Computed values

Task: estimate the r2SCAN+rVV10 result for Cl2 adsorbed on TiN(111), with a full layer of O in the places of the next N (coverage 1.08 per nm², intact) (remark: an idealized termination; at best metastable, as a reacted form is lower in r2SCAN+rVV10).
Answer: shortest nonbonded distance from adsorbate Cl to surface Ti 3.82 Å and largest change in Cl-Cl bond length on adsorption 0.000 Å

Task: estimate the transition-state theory on optB88-vdW//r2SCAN+rVV10 result for the reaction O-H* + MoO2Cl2 → O-MoO2Cl* + HCl at a full inhibitor layer of butyltrihydroxysilane (bound by Si(nBu)(OH)3 + H* → SiC4H11O2* + H2O; 2.8 per nm²) on amorphous SiO₂ film surface with an areal OH density of 4.1/nm² (surface cell area 1.45 nm², p = 10 Pa) (remark: not checked against measurements; an unconfirmed saddle; one patch of a glass that a learned potential made; the separated products may be too high; the slab has a lower form; with estimated vibrations).
Answer: log10 of the net rate per site in s⁻¹, ignoring competing reactions (250 °C) -3.6, log10 of the net rate per site in s⁻¹, ignoring competing reactions (400 °C) -3.0 and log10 of the net rate per site in s⁻¹, ignoring competing reactions (550 °C) -2.6

Q: What does rev-vdW-DF2 give for SiH₃-covered Ru/Si-terminated RuSi(110) in the CsCl structure (slab cell with a surface area of 0.97 nm²) (remark: the surface itself rearranges; a forced packing, past saturation)?
A: The work function (9.3 per nm²) is 4.81 eV and the mean Bader charge per adsorbate (9.3 per nm²) is 0.06 e.

Q: What does dielectric-dependent range-separated hybrid r2SCAN give for the W adatom on freestanding 1L-WSe₂ (2H, biaxial strain ε = +2%) (remark: the same atoms are lower as another defect; such values missed their lab check)?
A: The transition level above valence band (-1/-2) is 2.36 eV, the transition level below conduction band (-1/-2) is -0.07 eV and the transition level relative to the vacuum level (-1/-2) is -3.49 eV.

Q: What does RPBE-D3//r2SCAN+rVV10 give for AlMe2Cl adsorbed on fluorinated monoclinic ZrO2(-111), with 18.0 F per nm² (adsorbed without dissociation, 0.75/nm²) (remark: not checked against measurements; counts from the monomer, though the vapour can be largely dimers; the surface is metastable, as it has a lower form; at best metastable, as a reacted form is lower in r2SCAN+rVV10; a bond of the surface opens)?
A: The adsorption energy (negative if bound) is -0.98 eV.

Q: What does r2SCAN-D4//ωB97X-D3(BJ) give for the F-loss channel forming WFCl₄⁻ in DEA to gaseous WF₂Cl₄ (remark: not checked against measurements)?
A: The thermochemical threshold energy at 0 K is 1.38 eV.

Task: estimate the ωB97X-D3(BJ) result for the precursor complex in the gas-phase ligand metathesis of PtF₆ with AlCl₃ giving PtClF₅ and AlCl₂F (triplet spin state).
Answer: Al-F distance (bond that the reaction forms) 1.78 Å and Al-F Mayer bond order (bond that the reaction forms) 0.77

Q: What does r²SCAN give for Cu-site Mo at the symmetric tilt grain boundary with (101) boundary plane and [010] tilt axis in θ-CuAl₂ (most energetically favourable site, 1 impurity atom per 0.92 nm²) (remark: a lower structure of the clean boundary exists)?
A: The shortest Mo-Al distance from the solute is 2.51 Å, the shortest Mo-Cu distance from the solute is 3.00 Å, the Bader charge of the Mo solute is -2.08 e and the Voronoi volume of the Mo solute is 15.2 Å³.

Task: estimate the ωB97M-V//ωB97X-D3(BJ) result for the gas-phase silylation Ir(acac)(CO)2 + SiH2Cl2 → Ir(SiHCl2)(CO)2 + Hacac (Hacac: acetylacetone (enol), acac: acetylacetonate).
Answer: Eckart tunneling factor at the highest transition state (100 °C) 1, Eckart tunneling factor at the highest transition state (200 °C) 1, Eckart tunneling factor at the highest transition state (300 °C) 1 and Eckart tunneling factor at the highest transition state (400 °C) 1

Task: estimate the r2SCAN+rVV10 result for H_N substitutional defect at the 180° DW on (101̄0) in wz-AlN (IDB* zigzag wall, q = +2, 93 Å² of wall per defect).
Answer: shortest bond of H (at its best place at the wall) 1.97 Å, Bader charge of H (at its best place at the wall) -0.88 e, shortest bond of H (in its preferred domain) 2.00 Å and Bader charge of H (in its preferred domain) -0.88 e

Q: What does r²SCAN give for an O atom (bonded to 1 In, 1 Ga and 1 Zn; 3.67 Å from the defect) at an O vacancy holding one H (charge -1; as H on metal; the missing O was bonded to 1 In, 2 Ga and 1 Zn; nearest metals Zn at 1.8 Å, Ga at 2.2 Å, Ga at 2.4 Å, In at 2.5 Å and Ga at 2.9 Å) in InGaZnO₄ in the amorphous phase (remark: such values missed their lab check; a learned potential made the glass; it may ionize in a larger cell; metals trap two of the electrons, and in HSE06 such forms are almost never as stable as charge +1; includes a lasting rearrangement of the glass)?
A: The quadrupole coupling C_Q of ¹⁷O is 5.75 MHz and the field-gradient asymmetry η is 0.13.

Task: estimate the scalar-relativistic r2SCAN result for a two-atom system of uncharged N and Nb in free space (lowest state found, φ defined by V(r) = (Z_1Z_2e²/4πε_0r)φ(r)) (remark: not checked against measurements).
Answer: screening function (0.15 Å apart) 0.344, screening function (0.2 Å apart) 0.269, screening function (0.25 Å apart) 0.216, screening function (0.3 Å apart) 0.170, screening function (0.35 Å apart) 0.135 and screening function (0.4 Å apart) 0.109

Q: What does r²SCAN give for the Cu-F complex (substitutional Cu and off-center substitutional F on two Al sites) in Al (space group Fm3̄m, #225) (separated by 3.34 Å, their lattice sites by 2.82 Å, 1 host atom adjacent to both, 3 Al around F, 108-site supercell) (remark: this method missed its lab check on indium's pairs in Cu and Ag; may include binding to the vacancy beside F; may not be converged with the k-mesh)?
A: The binding energy (positive if they attract) is 0.042 eV.

Task: estimate the r²SCAN result for an O atom (neighbours Ga at 1.84 Å (which has 3 O), Ga at 1.88 Å (4 O), In at 2.48 Å (6 O); 3.01 Å from the defect) at an O vacancy (charge +1; the missing O was bonded to 1 In and 2 Ga; nearest metals Ga at 1.8 Å, In at 2.3 Å, Ga at 2.6 Å, Ga at 3.4 Å and Ga at 3.8 Å) in amorphous In-Ga-Zn oxide (In:Ga:Zn = 2:3:1) (remark: a learned potential made the glass; this form is never the stable one in HSE06).
Answer: net s spin on the atom (in its PAW sphere) 0.005 electrons and net p spin on the atom (in its PAW sphere) 0.063 electrons

Task: estimate the r2SCAN+rVV10 result for one Se atom on pristine 2D SiO₂ (freestanding hexagonal bilayer) (at its landing site) (remark: within the noise).
Answer: harmonic wavenumber of the guest with the sheet held still (highest mode) 37 cm-1, harmonic wavenumber of the guest with the sheet held still (2nd highest mode) 26 cm-1 and harmonic wavenumber of the guest with the sheet held still (3rd highest mode) 19 cm-1

Q: What does HSE06 (relaxed in HSE06) + transition-state theory with r2SCAN prefactors give for an O vacancy holding two H in amorphous In-Ga-Zn oxide (In:Ga:Zn = 1:3:6) (mean over sites) (remark: a learned potential made the glass; not checked against measurements)?
A: The log10 of the lowest-barrier hop's rate per second (charge 0, from two H on metals to one H on metal and a hydroxyl, at 100 °C) is -1.7, the log10 of the lowest-barrier hop's rate per second (charge 0, from two H on metals to one H on metal and a hydroxyl, at 250 °C) is 2.5 and the log10 of the lowest-barrier hop's rate per second (charge 0, from two H on metals to one H on metal and a hydroxyl, at 400 °C) is 4.9.

Task: estimate the PBE0-D3(BJ) result for the gas-phase reaction Pt(MeCp)Me3 + H2 → PtHMe3 + MeCpH.
Answer: magnitude of the transition state's imaginary frequency 1309 cm-1, H-H distance in the transition state (breaking bond) 1.102 Å, Pt-C distance in the transition state (breaking bond) 3.276 Å, C-H distance in the transition state (forming bond) 1.362 Å and Pt-H distance in the transition state (forming bond) 1.740 Å

Task: estimate the r2SCAN-D4//ωB97X-D3(BJ) result for the gas-phase dissociation CHCl=CHCl → CHClCCl + H (parent molecule: (Z)-1,2-dichloroethylene) (remark: not checked against measurements).
Answer: bond dissociation energy at 0 K 4.40 eV

Q: What does PBEsol on HSE06 geometries give for an O interstitial in 4H-SiC (space group P6₃mc, #186) (4H polytype, charge -1, spin 1/2, about Cs symmetry, nucleus: Si with 1 O at 1.63 Å and 3 C at 1.86 to 1.88 Å, with the most spin) (remark: this charge is never the stable one; probably depends on the cell's size; the isotropic part lacks core polarization)?
A: The isotropic ²⁹Si hyperfine coupling a is -103 MHz and the axial ²⁹Si hyperfine coupling b (A∥ = a + 2b) is -14.5 MHz.

Task: estimate the r²SCAN result for C40 VSi2 (space group P6222) (r2SCAN structure).
Answer: ballistic conductance per area (across the (0001) plane) 0.406 ×10¹⁵ S/m², ballistic conductance per area (across the (10-10) plane) 0.404 ×10¹⁵ S/m², ballistic conductance per area (across the (11-20) plane) 0.409 ×10¹⁵ S/m² and ballistic conductance per area (across the (10-11) plane) 0.437 ×10¹⁵ S/m²

Task: estimate the transition-state theory on optB88-vdW//r2SCAN+rVV10 result for the reaction [C6H4N3]* + Ru(tmm)(CO)3 → [C6H4N3]Ru(tmm)(CO)2* + CO (Ru(tmm)(CO)3 = tricarbonyl(trimethylenemethane)ruthenium) at a full inhibitor layer of benzotriazole (bound by benzotriazole + NH2* → C6H4N3* + NH3; 3.4 per nm²) on amorphous Si₃N₄ with 4.3 NH₂ and 4.3 NH per 100 Å² of surface (surface cell area 1.16 nm², p = 10 Pa) (remark: not checked against measurements; from a constrained structure, not a true saddle; its edge-sharing tetrahedra may be unusually reactive; one patch of a glass that a learned potential made; the final products' energy is unknown; the slab has a lower form; with estimated vibrations).
Answer: log10 of the net rate per site in s⁻¹, ignoring competing reactions (150 °C) -38.5, log10 of the net rate per site in s⁻¹, ignoring competing reactions (250 °C) -31.2 and log10 of the net rate per site in s⁻¹, ignoring competing reactions (350 °C) -26.2

Q: What does PBEsol on r2SCAN geometries give for the I2 stacking fault on (0001) in a random hcp Ru0.917Al0.083 alloy (without segregation) (remark: the same calculation in r2SCAN missed its lab check)?
A: The fault energy is 439 mJ/m².

Q: What does r2SCAN-D4/SMD//B3LYP-D4 give for the neutral hydrolysis of the Si–H bond of SiGe in aqueous media (cluster model: Si(GeH₃)₂(SiH₃)–H) (in neat water with 3 additional explicit waters, associative route) (remark: this method missed its lab check)?
A: The Gibbs energy barrier at 25 °C (largest rise from the reactants or any minimum reached first) is 118.5 kJ/mol and the log10 of the Eyring rate per bond in s⁻¹ (25 °C, in pure water) is -8.0.

Task: estimate the rev-vdW-DF2//r2SCAN+rVV10 result for the reaction HfI4 → HfI3* + I* at a full inhibitor layer of trimethoxy(propyl)silane (bound by Si(nPr)(OMe)3 → SiC6H15O3* + ½ H2; 1.9 per nm²), less one molecule per cell, on bare Ru(0001) (1.57 nm² cell) (remark: not checked against measurements).
Answer: reaction energy (from the separated reactants to the adsorbed products) -4.41 eV